Calculated properties

| Crystal | Case | Functional | Remark | Result |
|---|---|---|---|---|
| (101) surface of α-cristobalite SiO2 with a single-silanol density of 4.9 nm⁻² | Cl atom (bonded to Al; accepting an H bond from O; one of 2 alike) of intact adsorbed AlMeCl2, coverage 0.61 per nm² | r²SCAN ΔSCF on r²SCAN+rVV10 geometries | its lab check passed, but had no case like this | binding energy E_b of the chlorine 2p3/2 level with respect to the vacuum level of the surface without adsorbates (calibrated to one measured line) 204.81 eV |
| the gas-phase dissociation RuClBr3 → RuBr3 + Cl | - | r²SCAN-D4//ωB97X-D3(BJ) | not checked against measurements | BDE at 0 K 2.70 eV |